{"formula": "transformation of Si(OH)3(SiH2CH3) plus H2O into SiH3(CH3) plus Si(OH)4 under aqueous conditions", "case": "solutes in molecular (undissociated) form, 1 M in pure water, implicit solvation only", "xc": "ωB97M-V/C-PCM//B3LYP-D4", "remark": "checked against only a few measurements", "Gibbs energy of reaction at 25 °C [kJ/mol]": -137.5}
{"formula": "transformation of SiF2(OSiH3)2 plus NH2OH into SiF2(ONH2)(OSiH3) plus SiH3(OH) under aqueous conditions", "case": "solutes in molecular (undissociated) form, 1 M in pure water, implicit solvation only", "xc": "ωB97M-V/C-PCM//B3LYP-D4", "remark": "checked against only a few measurements", "Gibbs energy of reaction at 25 °C [kJ/mol]": 25.2}
{"formula": "aqueous reaction HOOCCOOH + Zn(OH)(OSn(OH)3)(H2O)2 → Zn(OH)(OC(O)(C(O)(OH)))(H2O)2 + Sn(OH)4", "case": "solutes in molecular (undissociated) form, 1 M in pure water, implicit solvation only", "xc": "ωB97M-V/SMD//B3LYP-D4", "remark": "checked against only a few measurements", "Gibbs energy of reaction at 25 °C [kJ/mol]": -72.2, "electronic energy of reaction [kJ/mol]": -53.6}
{"formula": "H2O + Al(OH)2(OAlF2(H2O))(H2O) → AlF2(OH)(H2O) + Al(OH)3(H2O) in aqueous solution", "case": "solutes in molecular (undissociated) form, 1 M in pure water, implicit solvation only", "xc": "PBE0-D3(BJ)/SMD//B3LYP-D4", "remark": "checked against only a few measurements", "Gibbs energy of reaction at 25 °C [kJ/mol]": 41.6}
{"formula": "aqueous reaction H3PO4 + Hf(OH)3(OAl(OH)2(H2O)) → P(O)(OH)2(OHf(OH)3) + Al(OH)3(H2O)", "case": "solutes in molecular (undissociated) form, 1 M in pure water, implicit solvation only", "xc": "ωB97M-V/C-PCM//B3LYP-D4", "remark": "checked against only a few measurements", "Gibbs energy of reaction at 25 °C [kJ/mol]": 5.0}
{"formula": "aqueous reaction H2O + H8O7Si5 (SMILES O[Si]12O[SiH2]O[SiH](O[SiH2]O1)O[SiH2]O2) → H10O8Si5 (SMILES O[SiH2]O[SiH]1O[SiH2]O[Si](O)(O)O[SiH2]O1)", "case": "solutes in molecular (undissociated) form, 1 M in pure water, implicit solvation only", "xc": "r2SCAN-D4/SMD//B3LYP-D4", "remark": "checked against only a few measurements", "Gibbs energy of reaction at 25 °C [kJ/mol]": 13.5}
{"formula": "transformation of H2O2 plus SiH(OH)(PH2)(SiH3) into H2O plus Si(OH)2(PH2)(SiH3) under aqueous conditions", "case": "solutes in molecular (undissociated) form, 1 M in pure water, implicit solvation only", "xc": "DLPNO-CCSD(T)/CBS//B3LYP-D4 plus ωB97M-V/SMD solvation", "remark": "checked against only a few measurements", "Gibbs energy of reaction at 25 °C [kJ/mol]": -447.9}
{"formula": "aqueous reaction HOOCCOOH + Sn(OH)3(OIn(OH)2(H2O)) → Sn(OH)3(OC(O)(C(O)(OH))) + In(OH)3(H2O)", "case": "solutes in molecular (undissociated) form, 1 M in pure water, implicit solvation only", "xc": "LC-ωPBE-D3(BJ)/SMD//B3LYP-D4", "remark": "checked against only a few measurements", "Gibbs energy of reaction at 25 °C [kJ/mol]": -2.4}
{"formula": "transformation of HF plus SiH2(SiH3)2 into SiHF(SiH3)2 plus H2 under aqueous conditions", "case": "solutes in molecular (undissociated) form, 1 M in pure water, implicit solvation only", "xc": "ωB97M-V/C-PCM//B3LYP-D4", "remark": "checked against only a few measurements", "Gibbs energy of reaction at 25 °C [kJ/mol]": -77.9}
{"formula": "transformation of SiF2(OSiH3)2 plus H2O2 into SiF2(OOH)(OSiH3) plus SiH3(OH) under aqueous conditions", "case": "solutes in molecular (undissociated) form, 1 M in pure water, implicit solvation only", "xc": "ωB97M-V/SMD//B3LYP-D4", "remark": "checked against only a few measurements", "Gibbs energy of reaction at 25 °C [kJ/mol]": 41.7, "electronic energy of reaction [kJ/mol]": 39.7}
{"formula": "the aqueous reaction H3PO4 + Si(OH)3(CH2SiH3) → SiH3(CH3) + Si(OH)3(OP(O)(OH)2)", "case": "undissociated molecules at 1 mol/L in pure water, no explicit solvent", "xc": "ωB97M-V/C-PCM//B3LYP-D4", "remark": "checked against only a few measurements", "Gibbs energy of reaction at 25 °C [kJ/mol]": -96.1}
{"formula": "the aqueous reaction HF + Si(SiH3)3(OSiH3) → SiF(SiH3)2(OSiH3) + SiH4", "case": "undissociated molecules at 1 mol/L in pure water, no explicit solvent", "xc": "LC-ωPBE-D3(BJ)/SMD//B3LYP-D4", "remark": "checked against only a few measurements; the continuum hydrates HF too weakly", "Gibbs energy of reaction at 25 °C [kJ/mol]": -114.4}
{"formula": "the aqueous reaction HF + Ga(OH)2(AsH2)(H2O) → AsH3 + GaF(OH)2(H2O)", "case": "undissociated molecules at 1 mol/L in pure water, no explicit solvent", "xc": "r2SCAN-D4/SMD//B3LYP-D4", "remark": "checked against only a few measurements; the continuum hydrates HF too weakly", "Gibbs energy of reaction at 25 °C [kJ/mol]": -46.0}
{"formula": "transformation of H3PO4 plus SiH2(OH)(SiH3) into H2O plus P(O)(OH)2(OSiH2SiH3) under aqueous conditions", "case": "solutes in molecular (undissociated) form, 1 M in pure water, implicit solvation only", "xc": "DLPNO-CCSD(T)/CBS//B3LYP-D4 plus ωB97M-V/SMD solvation", "remark": "checked against only a few measurements", "Gibbs energy of reaction at 25 °C [kJ/mol]": 0.8}
{"formula": "transformation of SiF2(OH)(CH3) plus HF into CH4 plus SiF3(OH) under aqueous conditions", "case": "solutes in molecular (undissociated) form, 1 M in pure water, implicit solvation only", "xc": "PBE0-D3(BJ)/SMD//B3LYP-D4", "remark": "checked against only a few measurements; the continuum hydrates HF too weakly", "Gibbs energy of reaction at 25 °C [kJ/mol]": -101.8}
{"formula": "transformation of HF plus SiH3(GeH3) into GeH3F plus SiH4 under aqueous conditions", "case": "solutes in molecular (undissociated) form, 1 M in pure water, implicit solvation only", "xc": "ωB97M-V/C-PCM//B3LYP-D4", "remark": "checked against only a few measurements", "Gibbs energy of reaction at 25 °C [kJ/mol]": -38.1}
{"formula": "Si(NH2)3(NHSi(OH)3) + H2O → Si(OH)(NH2)3 + Si(OH)3(NH2) (in water)", "case": "solutes in molecular (undissociated) form, 1 M in pure water, implicit solvation only", "xc": "ωB97M-V/SMD//B3LYP-D4", "remark": "checked against only a few measurements", "Gibbs energy of reaction at 25 °C [kJ/mol]": -39.5, "electronic energy of reaction [kJ/mol]": -14.7}
{"formula": "the aqueous reaction H2O + [BF3(OH)]⁻ → HF + [BF2(OH)2]⁻", "case": "undissociated molecules at 1 mol/L in pure water, no explicit solvent", "xc": "ωB97M-V/SMD//B3LYP-D4", "remark": "ωB97M-V favors borates' fluorination far too much, to judge by measurements; the continuum hydrates HF too weakly", "Gibbs energy of reaction at 25 °C [kJ/mol]": 51.0, "electronic energy of reaction [kJ/mol]": 58.6}
{"formula": "the aqueous reaction H7F2N3Si3 (SMILES F[Si]1(F)N[SiH2]N[SiH2]N1) + H2O → SiF2(OH)(NHSiH2NHSiH2NH2)", "case": "undissociated molecules at 1 mol/L in pure water, no explicit solvent", "xc": "ωB97M-V/C-PCM//B3LYP-D4", "remark": "checked against only a few measurements", "Gibbs energy of reaction at 25 °C [kJ/mol]": -32.3}
{"formula": "transformation of H2O2 plus SiH2(OH)(SiH2SiH3) into H2O plus SiH2(OH)(OSiH2SiH3) under aqueous conditions", "case": "solutes in molecular (undissociated) form, 1 M in pure water, implicit solvation only", "xc": "r2SCAN-D4/SMD//B3LYP-D4", "remark": "checked against only a few measurements", "Gibbs energy of reaction at 25 °C [kJ/mol]": -510.6}
{"formula": "reaction H2O + SiF3(OGe(OH)3) → SiF3(OH) + Ge(OH)4 in aqueous solution", "case": "solutes in molecular (undissociated) form, 1 M in pure water, implicit solvation only", "xc": "ωB97M-V/SMD//B3LYP-D4", "remark": "checked against only a few measurements", "Gibbs energy of reaction at 25 °C [kJ/mol]": -3.4, "electronic energy of reaction [kJ/mol]": 14.2}
{"formula": "aqueous reaction CH3C(O)OOH + SiF3(Si(SiH3)3) → CH3COOH + SiF3(OSi(SiH3)3)", "case": "solutes in molecular (undissociated) form, 1 M in pure water, implicit solvation only", "xc": "LC-ωPBE-D3(BJ)/SMD//B3LYP-D4", "remark": "checked against only a few measurements", "Gibbs energy of reaction at 25 °C [kJ/mol]": -491.9}
{"formula": "the aqueous reaction HCl + Si(OH)3(OB(OH)2) → BCl(OH)2 + Si(OH)4", "case": "undissociated molecules at 1 mol/L in pure water, no explicit solvent", "xc": "ωB97M-V/SMD//B3LYP-D4", "remark": "checked against only a few measurements", "Gibbs energy of reaction at 25 °C [kJ/mol]": 25.1, "electronic energy of reaction [kJ/mol]": 30.6}
{"formula": "reaction HCl + Sn(OH)3(OSn(OH)3) → SnCl(OH)3 + Sn(OH)4 in aqueous solution", "case": "solutes in molecular (undissociated) form, 1 M in pure water, implicit solvation only", "xc": "r2SCAN-D4/SMD//B3LYP-D4", "remark": "checked against only a few measurements", "Gibbs energy of reaction at 25 °C [kJ/mol]": -65.9}
{"formula": "the aqueous reaction HCl + Ge(OH)3(NH2) → NH3 + GeCl(OH)3", "case": "undissociated molecules at 1 mol/L in pure water, no explicit solvent", "xc": "r2SCAN-D4/SMD//B3LYP-D4", "remark": "checked against only a few measurements", "Gibbs energy of reaction at 25 °C [kJ/mol]": -53.7}
{"formula": "transformation of HF plus Si(OH)3(NHSiF3) into SiF4 plus Si(OH)3(NH2) under aqueous conditions", "case": "solutes in molecular (undissociated) form, 1 M in pure water, implicit solvation only", "xc": "ωB97M-V/SMD//B3LYP-D4", "remark": "checked against only a few measurements; the continuum hydrates HF too weakly", "Gibbs energy of reaction at 25 °C [kJ/mol]": -43.1, "electronic energy of reaction [kJ/mol]": -34.6}
{"formula": "transformation of SiF(NH2)2(NHSiH3) plus H2O into SiH3(NH2) plus SiF(OH)(NH2)2 under aqueous conditions", "case": "solutes in molecular (undissociated) form, 1 M in pure water, implicit solvation only", "xc": "r2SCAN-D4/SMD//B3LYP-D4", "remark": "checked against only a few measurements", "Gibbs energy of reaction at 25 °C [kJ/mol]": -41.8}
{"formula": "transformation of H2O2 plus S(GeH3)(GeH2OH) into H2O plus S(GeH3)(OGeH2OH) under aqueous conditions", "case": "solutes in molecular (undissociated) form, 1 M in pure water, implicit solvation only", "xc": "ωB97M-V/SMD//B3LYP-D4", "remark": "checked against only a few measurements", "Gibbs energy of reaction at 25 °C [kJ/mol]": -175.1, "electronic energy of reaction [kJ/mol]": -188.7}
{"formula": "the aqueous reaction Si(OH)2(CH3)(OSi(OH)3) + H3PO4 → Si(OH)2(CH3)(OP(O)(OH)2) + Si(OH)4", "case": "undissociated molecules at 1 mol/L in pure water, no explicit solvent", "xc": "DLPNO-CCSD(T)/CBS//B3LYP-D4 plus ωB97M-V/SMD solvation", "remark": "checked against only a few measurements", "Gibbs energy of reaction at 25 °C [kJ/mol]": 4.7}
{"formula": "transformation of H2O plus Si(OH)(GeH3)(SiH3)2 into Si(OH)2(GeH3)(SiH3) plus SiH4 under aqueous conditions", "case": "solutes in molecular (undissociated) form, 1 M in pure water, implicit solvation only", "xc": "ωB97M-V/SMD//B3LYP-D4", "remark": "checked against only a few measurements", "Gibbs energy of reaction at 25 °C [kJ/mol]": -101.6, "electronic energy of reaction [kJ/mol]": -84.8}
{"formula": "transformation of H2O plus GeF3(SiH3) into GeF3(OH) plus SiH4 under aqueous conditions", "case": "solutes in molecular (undissociated) form, 1 M in pure water, implicit solvation only", "xc": "DLPNO-CCSD(T)/CBS//B3LYP-D4 plus ωB97M-V/SMD solvation", "remark": "checked against only a few measurements", "Gibbs energy of reaction at 25 °C [kJ/mol]": 5.2}
{"formula": "transformation of H2O plus SiH(OH)(GeH3)(SiH3) into Si(OH)2(GeH3)(SiH3) plus H2 under aqueous conditions", "case": "solutes in molecular (undissociated) form, 1 M in pure water, implicit solvation only", "xc": "DLPNO-CCSD(T)/CBS//B3LYP-D4 plus ωB97M-V/SMD solvation", "remark": "checked against only a few measurements", "Gibbs energy of reaction at 25 °C [kJ/mol]": -73.6}